DFT results

The Zn_Ga–Mn_Ga center in gallium mononitride (GaN) (charge +1, spin 1, about Cs symmetry, nucleus: Ga with 4 N at 1.92 to 2.03 Å, 3.2 Å from the atom with the most spin, mean of 2 alike) was studied in hybrid DFT (HSE06), where its ⁶⁹Ga quadrupole coupling constant equals 25.9 MHz, its asymmetry parameter of the electric-field-gradient (EFG) tensor equals 0.17, its integrated spin magnetization in the atom's Voronoi volume equals 0.008 electrons, its Ns↑ − Ns↓ in the atom's PAW sphere equals 0.003 electrons and its PAW-sphere p spin population of the atom equals 0.006 electrons.